Simulation summary

crystal & space group & system & theory & remark & result & observed \\
\hline
SrLu2S2H4 & I4/mmm & +1% uniaxial strain along [100] & HSE06 & without LO-TO splitting & highest-frequency Γ mode without LO–TO splitting 1128 cm⁻¹ & - \\
CrTa$_3$ & P4/mmm, #123 & under biaxial strain of -1% in the (100) plane & PBEsol & - & V/N 16 A^3/atom & - \\
TaMg$_2$N$_3$ & C2/c, #15 & - & rev-vdW-DF2 & - & harmonic average of the effective mass of holes over crystal directions 0.619 m_e & - \\
AlBN$_2$ & R3m, #160 & -1.5% axial strain in the [0001] direction & LDA & - & computed E$_g$^dir 3.871 eV & - \\
AgAuSr$_2$ & P4/mmm, #123 & - & HSE06 & without LO-TO splitting & highest-frequency Γ mode without LO–TO splitting 120 cm⁻¹ & - \\
scheelite-type VYO$_4$ & - & under biaxial strain of -2% in the (100) plane & r²SCAN & - & strain energy per atom 6.832 meV atom⁻¹; average of the two in-plane principal stresses (tension taken as positive) -4.675 GPa & - \\
zinc-blende AlP & F-43m & - & optPBE-vdW & - & computed E$_g$^dir 3.140 eV & smallest direct gap = 3.63 eV (zincblende, 4 K, optical) \\
HfTa$_2$B$_6$ & P6/mmm, #191 & fixed Ta$_2$NbB$_6$ cell & r²SCAN & - & N(E) within ~0.2 eV of E$_F$ 0.236 states/eV per atom & - \\
InAl3AsP3 & Amm2 & - & CAM-B3LYP & - & computed energy gap 4.3 eV & - \\
ordered Ta$_{0.5}$Nb$_{0.5}$Ru$_2$Ir & I4/mmm, #139 & - & r²SCAN & without LO-TO splitting & highest-frequency Γ mode without LO–TO splitting 238 cm⁻¹ & - \\
SrAu2GaSn & Imm2 & - & r²SCAN & - & N(E) within ~0.2 eV of E$_F$ 0.444 states/eV per atom; isotropic shear modulus μ (Hill approximation) 17.85 GPa; E$_{VRH}$ 48.99 GPa; Poisson's ratio (Voigt–Reuss–Hill average) 0.372; polycrystalline longitudinal sound velocity 3.018 km/s; speed of sound (shear waves, polycrystal) 1.363 km/s & - \\
ordered In$_{0.2}$Ga$_{0.8}$P$_{0.4}$As$_{0.6}$ & R3m, #160 & at 1 GPa & HSE06 & - & ΔV/V -1.306 % & - \\
In5As3SO2 & Pmm2 & -1.6% uniaxial strain along [100] & PET-OMat-S (machine-learned potential) & - & lowest zone-center optical phonon frequency (negative if imaginary) 20.41 cm⁻¹ & - \\
Hg$_2$PdY$_3$ & P$\bar{3}$m1, #164 & - & PET-OMAD-S (machine-learned potential) & - & lowest zone-center optical phonon frequency (negative if imaginary) 42.26 cm⁻¹ & - \\
AlNi$_4$Ru$_2$Ge$_5$ & I4/mmm, #139 & - & PBEsol & - & N(E) within ~0.4 eV of E$_F$ 0.416 states/eV per atom & - \\
CuZrGe & P6$_3$/mmc, #194 & - & HSE06 & - & formation energy -0.6 eV per atom & - \\
Rb2BaPtO4 & I-4m2 & - & MACE-MPA-0 (machine-learned potential) & without LO-TO splitting & highest-frequency Γ mode without LO–TO splitting 594 cm⁻¹ & - \\
RuGe$_2$ & Pnnm, #58 & fixed PtGe$_2$ cell & PBEsol & without LO-TO splitting & highest-frequency Γ mode without LO–TO splitting 352 cm⁻¹ & - \\
Na2SICl3Br2 & Fmm2 & - & r²SCAN & - & formation energy -0.9 eV per atom & - \\
ordered In$_{0.2}$Ga$_{0.8}$As$_{0.4}$Sb$_{0.6}$ & R3m, #160 & - & HISS & - & V/N 27 A^3/atom & - \\
PbSnAu$_2$Cu$_2$O$_4$ & C2, #5 & - & PBEsol & - & volumetric mass density 9.832 g/cm3; mean nearest-neighbor separation 1.967 Å; length of lattice vector a 8.423 Å; unit-cell parameter b 8.188 Å; c lattice constant 5.976 Å; conventional unit-cell parameter β 131.7 degrees & - \\
InTlThF$_6$ & P$\bar{6}$, #174 & under biaxial strain of +1.5% in the (0001) plane & N12 & - & mean electronic dielectric constant ε$_∞$ 3.197; directionally averaged long-wavelength refractive index 1.788 & - \\
AlY$_3$N & Pm$\bar{3}$m, #221 & under biaxial strain of +1.6% in the (111) plane, other dimensions fixed & r2SCAN+rVV10 & - & N(E) within ~0.2 eV of E$_F$ 0.410 states/eV per atom; strain energy per atom 7.849 meV atom⁻¹; average of the two in-plane principal stresses (tension taken as positive) 3.527 GPa & - \\
La3YBi4 & Cmmm & - & HSE06 & without LO-TO splitting & highest-frequency Γ mode without LO–TO splitting 149 cm⁻¹ & - \\